low-density amorphous structure of InGaZnO₄ at 5.53 grams per cubic centimetre, O atom (bonded to 1 Ga and 2 Zn; 3.39 Å from the defect) at interstitial H (charge -1; as H on metal; nearest metals Ga at 1.5 Å, Ga at 2.5 Å, Zn at 2.8 Å, Ga at 3.3 Å and Ga at 3.4 Å)
functional: HSE06 on r2SCAN geometries
remark: such values missed their lab check; a learned potential made the glass; usually not the lowest form at this charge; includes a lasting rearrangement of the glass
NQCC C_Q for ¹⁷O: 5.03 MHz

reaction Mo((CH3)3CN)(N(CH3)2)2* → Mo(N(CH3)2)2* + (CH3)3CN* on Mo(111)
functional: RPBE//rev-vdW-DF2
remark: this method puts whole depositions too far uphill
reaction energy relative to isolated adsorbed species, without coadsorbate interactions: -0.05 eV

aqueous ligand substitution [RuO(HO₂)(O₂)(OH)(H₂O)] + H₂O₂ → [RuO(HO₂)₂(O₂)(H₂O)] + H₂O, ligand, in any protonation state: peroxide
functional: LC-ωPBE-D3(BJ)/SMD//B3LYP-D4 with no outer waters
remark: not checked against measurements, and ωB97M-V/SMD's mean absolute error on binding constants is 8.1 log units; a ligand is largely a radical, so the oxidation state is only formal
decimal logarithm of the equilibrium constant K at 25 °C: 0.6

alpha-quartz O₂Si, F-As pair (F_O–As_Si), charge -1, spin 1/2, about C1 symmetry, nucleus: O with 1 Si at 1.60 Å and 1 As at 1.83 Å, 1.83 Å from the atom with the most spin
functional: r2SCAN on HSE06 geometries
remark: this charge is never the stable one; in a test radical the isotropic part was over 25% off the all-electron value
¹⁷O A_iso: -9.84 MHz
anisotropic part b of the ¹⁷O hyperfine interaction (A∥ = a_iso + 2b): -7.39 MHz

single Ru adatom on 1 ML pseudomorphic Ru/Rh(111)
functional: GGA-PBEsol
remark: the same calculation in r2SCAN+rVV10 missed its lab check on metal adatoms; functionals disagree on its spin; the added element's arrangement is assumed
adatom adsorption energy, E_ads = E(slab+atom) − E(slab) − E(atom): -6.521 eV

the Ca adatom on Ca-terminated CrB-type CaSi(010), ideal cut, lowest-energy termination
functional: r²SCAN
remark: not checked against measurements; uses lower magnetic states in which it wasn't relaxed
attempt frequency ν_0 (Vineyard) along [001]: 3.7 THz
size of the imaginary frequency along the reaction coordinate at the transition state, migration along [001]: 1.6 THz

Br-loss channel forming MoClBr₂⁻ in DEA to gaseous MoClBr₃
functional: B2GP-PLYP-D3(BJ)//ωB97X-D3(BJ)
remark: not checked against measurements
thermochemical threshold E_th(0 K): 0.51 eV

CH₃CH₂CH₂CH₃/Ir(111)
functional: r2SCAN+rVV10//rev-vdW-DF2
remark: the same calculation in rev-vdW-DF2 missed its lab check on binding energies
free energy of adsorption with harmonic vibrational contributions at 200 °C and 10 Pa: 0.42 eV
free energy of adsorption with harmonic vibrational contributions at 300 °C and 10 Pa: 0.65 eV
free energy of adsorption with harmonic vibrational contributions at 400 °C and 10 Pa: 0.88 eV

CH₃CH₂OH* + Br* → CH₃CH₂O* + HBr* on W(110)
functional: RPBE//rev-vdW-DF2
E_act vs. separately adsorbed reactants: 1.43 eV

SiI₂CH₃* dissociation to CH₃* and SiI₂* on the Si termination of ZrSi₂(021) (c < a < b setting)
functional: r2SCAN+rVV10//rev-vdW-DF2
remark: the same calculation in rev-vdW-DF2 missed its lab check; only an estimate, as no saddle converged
transition-state energy relative to the adsorbed reactant: 1.63 eV

Zn/Zr co-substituted GaN in the layered hexagonal phase, kept flat, with cation-site fractions of 8.33% and 8.33%, respectively, stress-free, one quasi-random Ga40Zn4Zr4N48 cell
functional: HSE06 on r2SCAN+rVV10 geometries
remark: not checked against measurements
valence band offset relative to the wurtzite phase (anion-aligned): 0.37 eV
shift of the conduction band minimum from its wurtzite-phase value, referenced to the anions: -0.04 eV

amorphous Al₂O₃ bearing 7.2 OH groups per square nanometer, C atom (bonded to 3 H and C; 0.8 Å above the adsorbate-free surface's top heavy atom) of intact adsorbed acetylacetone (enol), coverage 0.90 per nm²
functional: PBEsol ΔSCF on r2SCAN+rVV10 geometries
remark: one small patch, and a learned potential made the glass; the surface is metastable, as it has a lower form
C 1s BE (vs. E_vac of the adsorbate-free surface, one-point calibration to experiment): 290.89 eV